crystal	space group	system	method	result
SnVSe₄	#10	ε = -4.5% along [010], all other strain components zero	PBE+rVV10L	D(E) averaged from about 0.4 eV below to about 0.4 eV above EF 0.515 states/eV per atom; maximum local spin moment 1.012 μ_B
PtMo₂NbS₈	#187	-	PBE+D3(BJ)	D(E) averaged from about 0.4 eV below to about 0.4 eV above EF 0.421 states/eV per atom
NbTaV₂O₈	#44	spin-paired calculation	PBEsol	D(E) averaged from about 0.4 eV below to about 0.4 eV above EF 0.567 states/eV per atom
PtSTe	#8	ε_[010] = +1.5%, uniaxial	LDA	D(E) averaged from about 0.4 eV below to about 0.4 eV above EF 0.309 states/eV per atom